1. HfO₂ (polar orthorhombic Pca2₁) doped with Ca on 3.12% of the cation sublattice and charge-balanced by vacancies on 1.56% of O sites, (001) film under -1% biaxial strain, one quasirandom Hf₃₁CaO₆₃ supercell, lowest of the unconstrained polarization-reversal paths found, 32 f.u. reversed: PBEsol (remark: not checked against measurements; the path passes a structure below both polar states) transition-state energy for polarization switching, relative to the initial polar state 29.8 meV per formula unit
2. electron-impact ion-pair formation from gas-phase Pb(OH)₄ yielding Pb(OH)₃⁺ and OH⁻: r2SCAN-D4//ωB97X-D3(BJ) (remark: not checked against measurements) thermochemical threshold at 0 K 9.46 eV
3. Ru_6 on tetragonal W₂N (β-Mo₂N type), clean (001) surface, no chemical reaction with the support: r2SCAN+rVV10 (remark: this method missed its lab check; a larger cell may hold a lower, longer shape; rests on an intact structure that is metastable against reacting with the surface; the slab's magnetism may be an artefact; the surface is metastable, as it has a lower form; the flat form isn't level) energy of the heaped or upright form less the flat-lying form 0.12 eV
4. Si dangling bond (backed by three O) with added NH2 near the interface of SiO2 on Si(001), a-SiO₂ side of interface 1, d = 3.1 Å: HSE06 (remark: one site in one model) total spin magnetisation in charge state 0 0.00 μB
5. amorphous 2:2:1 indium-gallium-zinc oxide, O atom (bonded to 3 In and 1 Ga at 1.84 to 2.27 Å), undefected host, quenched structure no. 8: HSE06 on r2SCAN geometries (remark: such values missed their lab check; a learned potential made the glass) ¹⁷O NMR quadrupolar coupling parameter C_Q -2.71 MHz
6. reaction SiH₃(OAc)(g) + e⁻ → SiH₂(OAc)⁻(g) + H(g): PBE0-D3(BJ)//ωB97X-D3(BJ) (remark: not checked against measurements) thermochemical threshold at 0 K 2.14 eV
7. dissociation of adsorbed HCOOH into adsorbed COOH and H on CO-precovered Ru(0001) (9.8 CO per nm²), surface cell area 1.02 nm²: r2SCAN+rVV10//rev-vdW-DF2 (remark: the same calculation in rev-vdW-DF2 missed its lab check on clean surfaces' barriers; any barrier to entering the layer is left out) E_TS relative to the gas-phase reactant -0.40 eV
8. Ir2 cluster on a (101)-oriented α-cristobalite SiO₂ substrate with a surface density of 4.9 Si-H/nm², best structure found, including reacted configurations: rev-vdW-DF2 (remark: the same calculation in r2SCAN+rVV10 missed its lab check; may include a change of the surface itself; it reacts with the surface, and a lower structure may well be missing) E_b = [n E_adatom/slab − E_cluster/slab − (n − 1) E_slab]/n 1.29 eV
9. La₃Ni₃Zn in #63, r²SCAN geometry, a < b < c setting: HSE06 + Boltzmann transport with a constant mean free path (remark: not checked against measurements) orbital contribution to the transverse MR ratio (3-axis avg., B·λ = 100 T·nm) 3.5 %, orbital contribution to the transverse MR ratio (3-axis avg., B·λ = 1000 T·nm) 71 %, orbital Δρ/ρ (B ∥ I, three-axis average, Bℓ = 100 T nm) 1.6 %, orbital Δρ/ρ (B ∥ I, three-axis average, Bℓ = 1000 T nm) 21 %
10. reaction CFI(g) + e⁻ → CF⁻(g) + I(g): r2SCAN-D4//ωB97X-D3(BJ) (remark: not checked against measurements) thermochemical threshold at 0 K 1.40 eV
11. Si-N bond scission by aqueous H₃PO₄ in Si(OH)₃-NHSiF₃ (a model cluster for Si3N4), 1 M etchant, 3 more waters treated explicitly, associative channel: PBE0-D3(BJ)/SMD//B3LYP-D4 (remark: this method missed its lab check; the change with temperature is unreliable; ωB97M-V's Si-N barriers are far below those from measured etch rates) decadic logarithm of the Eyring–Polanyi rate per bond in s⁻¹ at 80 °C with etchant at 1 mol dm⁻³ 1.9, decadic logarithm of the Eyring–Polanyi rate per bond in s⁻¹ at 160 °C with etchant at 1 mol dm⁻³ 1.8
12. aqueous cleavage of the As-O bond of As(OH)2-OAs(OH)2 (a cluster model of the native oxide of a III-V compound of As) by H3PO4, microsolvated by 3 additional H2O, c(etchant) = 1 mol/L, direct path without an adduct: LC-ωPBE-D3(BJ)/SMD//B3LYP-D4 (remark: this method missed its lab check; the change with temperature is unreliable) decadic logarithm of the Eyring–Polanyi rate per bond in s⁻¹ at 80 °C with etchant at 1 mol dm⁻³ 1.8, decadic logarithm of the Eyring–Polanyi rate per bond in s⁻¹ at 160 °C with etchant at 1 mol dm⁻³ 2.3
13. tetragonal (P42/nmc) ZrO2 with Gd on 6.25% of the cation sites, Sc on 6.25% of the cation sites and compensating vacancies on 3.12% of the O sites, stress-free, one quasi-random Zr28Gd2Sc2O62 cell: r2SCAN (remark: the same calculation in r2SCAN+rVV10 missed its lab check; a more distorted form of the stress-free polar phase is lower; the tetragonal cell has distorted in this method) energy relative to the polar orthorhombic Pca2_1 phase -14.7 meV per formula unit
14. the reactant complex of the gas-phase ligand exchange MoO2Br2 + Al(CH3)3 → MoO2(CH3)Br + Al(CH3)2Br, singlet: ωB97X-D3(BJ) Al-Br bond distance (bond that forms during the reaction) 4.72 angstrom, Mayer bond order of the Al–Br bond formed in the reaction 0.00
15. bare NiAl (110) substrate, S atom (in OS; bonded to O, and to Ni and Al of the surface) of reacted SOCl2 (split into OS (on Al and Ni) and 2 × Cl (on Al and Ni)), θ = 1.08 nm⁻²: PBEsol ΔSCF on r2SCAN+rVV10 geometries (remark: its lab check passed, but had no case like this; other products may be lower) sulfur 2p3/2 electron binding energy below the Fermi level after calibration against a single experimental peak 162.70 eV
16. clean Co(0001) surface, reaction HfCl4 → HfCl3* + Cl* at a full inhibitor layer of 3-hexyne (bound by hexyne → C6H9* + ½ H2; 3.4 per nm²), less one molecule per cell,, 1.47 nm² supercell, gas pressure 10 Pa: transition-state theory on optB88-vdW//r2SCAN+rVV10 (remark: not checked against measurements; from a constrained structure, not a true saddle; the top may be a constrained point on the way into the layer; with estimated vibrations) Arrhenius activation energy at 250 °C, relative to the adsorbed state 0.22 eV, log k (base 10, k in s⁻¹) for the surface reaction from the adsorbed state at 250 °C 11.4, log10(k_rev/s⁻¹) at 250 °C 11.8, base-10 logarithm of the per-site forward rate in s⁻¹ at 250 °C, assuming no reverse reaction 4.1
17. amorphous InGaZnO₄ (a-InGaZnO₄), O atom (bonded to 1 In, 1 Ga and 2 Zn; 3.34 Å from the defect) at an O vacancy holding one H (charge +1; as H on metal; the missing O was bonded to 1 In, 1 Ga and 1 Zn; nearest metals Ga at 1.7 Å, Zn at 2.1 Å, In at 2.3 Å, Zn at 2.8 Å and Zn at 3.0 Å): HSE06 on r2SCAN geometries (remark: such values missed their lab check; a learned potential made the glass; the sign means little, as η is near 1) ¹⁷O NMR quadrupolar coupling parameter C_Q 3.63 MHz
18. Au single atom + V_S(top) in free-standing 1T-SnS₂ monolayer: r2SCAN+rVV10 (remark: not checked against measurements) permeation barrier through the sheet from the upper side, relative to the adsorption site where the atom lands 1.58 eV, energy barrier for penetration through the sheet from below, measured from the landing site 1.24 eV
19. hexagonal gallium nitride, germanium–vacancy complex (Ge_Ga–V_N), minimum-energy configuration at every charge state: DD-r2SCAN (remark: not checked against measurements) lowest principal value of the force dipole tensor at defect charge q = +1, Fermi level at the top of the valence band (positive when it dilates the crystal) -4.4 eV, intermediate principal value of the elastic dipole tensor (positive = expansive) for charge state +1, Fermi level at the VBM -4.4 eV, largest eigenvalue of the defect force-dipole tensor at charge +1, with the Fermi level at the valence band edge (positive when the defect expands the lattice) 5.5 eV
20. Ti(NH₃)I₃* → Ti(NH₃)I₂* + I* on N/Ti-terminated TiN(100): harmonic transition-state theory on rev-vdW-DF2 (remark: this method missed its lab check on barriers) log10 of the rate constant of the forward reaction in s⁻¹ at 200 °C 6.8, log10 of the rate constant of the forward reaction in s⁻¹ at 300 °C 8.0, log10 of the rate constant of the forward reaction in s⁻¹ at 400 °C 8.8, log₁₀(k_−1/s⁻¹), reverse step, per site with θ = 1 for each reacting adsorbate, T = 300 °C 12.3
21. C in Fd-3m, Sn on C's site, neutral, 1e20 defects/cm³: r2SCAN + T-matrix and Boltzmann transport (remark: this method missed its lab check) relative decrease in lattice thermal conductivity κ_L at room temperature 81 %, additional thermal resistivity at room temperature 1.8 m K/kW
22. the reaction MoNF* → MoN* + F* on Mo/N-terminated β-Mo2N(001): harmonic transition-state theory on optB88-vdW//rev-vdW-DF2 (remark: the same calculation in rev-vdW-DF2 missed its lab check on barriers) log10 of the rate constant of the forward reaction in s⁻¹ at 200 °C 0.7, log10 of the rate constant of the forward reaction in s⁻¹ at 300 °C 2.8, log10 of the rate constant of the forward reaction in s⁻¹ at 400 °C 4.3, log₁₀(k_−1/s⁻¹), reverse step, per site with θ = 1 for each reacting adsorbate, T = 300 °C 8.8
23. reaction MoCl₅(g) + 5/2 HCOOH(g) → Mo(s) + 5/2 CO₂(g) + 5 HCl(g): r2SCAN+rVV10//rev-vdW-DF2 (remark: this method missed its lab check, putting depositions too far uphill) electronic energy change of the reaction, ΔE 0.95 eV, reaction free energy at 200 °C with each gas at 1 bar -1.84 eV, reaction free energy at 300 °C with each gas at 1 bar -2.32 eV, reaction free energy at 400 °C with each gas at 1 bar -2.81 eV
24. wet-etch step in which liquid water breaks the Si-C bond of Si(CH₂SiH₃)₂F-CH₂SiH₃ (cluster model for SiC or SiCO), associative mechanism in pure water, 3 extra explicit H2O, alternative to the lowest-energy path found: LC-ωPBE-D3(BJ)/SMD//B3LYP-D4 (remark: this method missed its lab check) activation free energy at 25 °C (largest rise from the reactants or any earlier minimum) 194.0 kJ mol⁻¹